Compound	Case	Theory	Remark	Result
a-In-Ga-O (cation ratio In:Ga = 1:5)	In atom (bonded to 6 O; to 5 O without the defect; 3.61 Å from the defect) at an O vacancy holding one H (charge -1; as H on metal; the missing O was bonded to 3 Ga; nearest metals Ga at 1.6 Å, Ga at 1.8 Å, Ga at 2.5 Å, Ga at 3.4 Å and Ga at 3.6 Å)	r2SCAN	such values missed their lab check, which had only other elements; a learned potential made the glass; metals trap two of the electrons, and in HSE06 such forms are almost never as stable as charge +1	quadrupole coupling C_Q of ¹¹⁵In 191 MHz; field-gradient asymmetry η 0.48
amorphous phase of In-Ga-Zn-O with 1:2:1 cation stoichiometry	In atom (bonded to 4 O; to 6 O without the defect; 3.44 Å from the defect) at an O vacancy (charge +2; the missing O was bonded to 1 In and 2 Ga; nearest metals Ga at 2.1 Å, Ga at 2.3 Å, In at 3.2 Å, In at 3.4 Å and Ga at 3.5 Å)	HSE06 on r2SCAN geometries	such values missed their lab check, which had only other elements; a learned potential made the glass; the structure isn't a minimum in HSE06; includes a lasting rearrangement of the glass	quadrupole coupling C_Q of ¹¹⁵In -252 MHz
amorphous phase of In-Ga-Zn-O with 3:2:1 cation stoichiometry	In atom (bonded to 6 O at 2.10 to 2.43 Å), quenched sample no. 7, free of defects	LAK on r2SCAN geometries	such values missed their lab check, which had only other elements; a learned potential made the glass	quadrupole coupling C_Q of ¹¹⁵In 288 MHz
amorphous In-Ga oxide (In:Ga = 1:2)	In atom (bonded to 5 O; 3.61 Å from the defect) at an O vacancy holding two H (charge 0; as two H on metals; the missing O was bonded to 2 Ga; nearest metals Ga at 1.7 Å, Ga at 1.9 Å, Ga at 2.6 Å, In at 3.4 Å and In at 3.5 Å)	HSE06 on r2SCAN geometries	such values missed their lab check, which had only other elements; a learned potential made the glass; includes a lasting rearrangement of the glass	quadrupole coupling C_Q of ¹¹⁵In -216 MHz
amorphous phase of In-Ga-Zn-O with 5:1:6 cation stoichiometry	In atom (bonded to 6 O at 2.09 to 2.32 Å), quenched sample no. 6, free of defects	r2SCAN with semicore states	such values missed their lab check, which had only other elements; a learned potential made the glass	quadrupole coupling C_Q of ¹¹⁵In -168 MHz
amorphous In-Ga-Zn oxide (In:Ga:Zn = 3:1:1)	In atom (bonded to 6 O; 3.85 Å from the defect) at an O vacancy holding one H (charge -1; as H on metal; the missing O was bonded to 4 In; nearest metals In at 2.2 Å, In at 2.3 Å, In at 2.5 Å, In at 2.6 Å and Ga at 3.5 Å)	LAK on r2SCAN geometries	such values missed their lab check, which had only other elements; a learned potential made the glass; it may ionize in a larger cell; metals trap two of the electrons, and in HSE06 such forms are almost never as stable as charge +1; the sign means little, as η is near 1	quadrupole coupling C_Q of ¹¹⁵In 195 MHz
a-In-Zn-O (cation ratio In:Zn = 1:1)	In atom (bonded to 5 O; 3.95 Å from the defect) at interstitial H (charge -1; as a hydroxyl; nearest metals Zn at 2.5 Å, In at 2.6 Å, In at 2.8 Å, Zn at 2.8 Å and In at 3.5 Å)	LAK on r2SCAN geometries	such values missed their lab check, which had only other elements; a learned potential made the glass; it may ionize in a larger cell; metals trap two of the electrons, and in HSE06 such forms are almost never as stable as charge +1; includes a lasting rearrangement of the glass	quadrupole coupling C_Q of ¹¹⁵In 169 MHz
a-In-Zn-O (cation ratio In:Zn = 5:1)	In atom (neighbours O at 2.16, 2.16, 2.17, 2.20 and 2.22 Å; H at 1.85 Å; nearest metal Zn at 3.08 Å; 1.85 Å from the defect) at interstitial H (charge -1; as H on metal; nearest metals In at 1.9 Å, In at 1.9 Å, In at 3.1 Å, In at 3.3 Å and Zn at 3.4 Å)	HSE06 on r2SCAN geometries	such values missed their lab check, which had only other elements; a learned potential made the glass; usually not the lowest form at this charge; the sign means little, as η is near 1	quadrupole coupling C_Q of ¹¹⁵In -123 MHz; field-gradient asymmetry η 0.93
amorphous In-Ga-Zn oxide (In:Ga:Zn = 2:3:1)	In atom (bonded to 5 O; 2.94 Å from the defect) at an O vacancy with one H 6.0 Å away (charge -1; as H on metal; the missing O was bonded to 1 In and 2 Ga; the metals nearest to the vacant site are In at 2.0 Å, Zn at 2.3 Å, Ga at 2.5 Å, Ga at 3.0 Å and In at 3.1 Å)	r2SCAN	such values missed their lab check, which had only other elements; a learned potential made the glass; it may ionize in a larger cell; metals trap two of the electrons, and in HSE06 such forms are almost never as stable as charge +1	quadrupole coupling C_Q of ¹¹⁵In 292 MHz; field-gradient asymmetry η 0.75
amorphous In-Zn oxide (In:Zn = 2:1)	In atom (bonded to 5 O; 3.70 Å from the defect) at interstitial H (charge -1; as H on metal; nearest metals In at 1.8 Å, In at 2.0 Å, Zn at 2.9 Å, Zn at 3.1 Å and In at 3.4 Å)	LAK on r2SCAN geometries	such values missed their lab check, which had only other elements; a learned potential made the glass; usually not the lowest form at this charge	quadrupole coupling C_Q of ¹¹⁵In -297 MHz
a-In-Ga-O (cation ratio In:Ga = 3:1)	In atom (bonded to 6 O at 2.10 to 2.36 Å), quenched sample no. 7, free of defects	r2SCAN with semicore states	such values missed their lab check, which had only other elements; a learned potential made the glass	quadrupole coupling C_Q of ¹¹⁵In -262 MHz
a-In-Zn-O (cation ratio In:Zn = 1:2)	In atom (bonded to 5 O; to 6 O without the defect; 2.61 Å from the defect) at an O vacancy (charge 0; the missing O was bonded to 2 In and 2 Zn; nearest metals In at 1.7 Å, Zn at 2.1 Å, Zn at 2.4 Å, In at 2.6 Å and Zn at 3.2 Å)	LAK on r2SCAN geometries	such values missed their lab check, which had only other elements; a learned potential made the glass; it may ionize in a larger cell	quadrupole coupling C_Q of ¹¹⁵In 277 MHz